crystal, functional, remark, distance to the nearest Co atom at the step's foot [angstrom], Bader charge at the foot of the step [e], "Hirshfeld spin moment, absolute value, at the step's foot [Bohr magnetons]"
single Ru adatom at a close-packed step of fcc Co(100), RPBE, "the adatom is metastable, as it's lower once it enters or rearranges the surface", 2.46, -0.20, 1.89